Q: What does r2SCAN meta-GGA give for Ga replacing Si (Ga_{Si}) (site 1 of 4) in IrTi3Si4 [Pm] (x_Ga = 25%) (remark: doubtful)?
A: The lattice constant c is 6.204 Å.

Task: estimate the DFT (PBEsol) result for ordered WGe0.5Si1.5 [Cmmm].
Answer: E_form -0.3 eV per atom